| Crystal | Space group | Method | Reflectance (589 nm) [%] | Real refractive index (589 nm) | Extinction coefficient k at 589 nm | Real refractive index (193 nm) | Extinction coefficient k at 193 nm |
|---|---|---|---|---|---|---|---|
| Ni3Sn | P63/mmc | r2SCAN | 60.01 | 2.319 | 3.490 | 1.657 | 1.945 |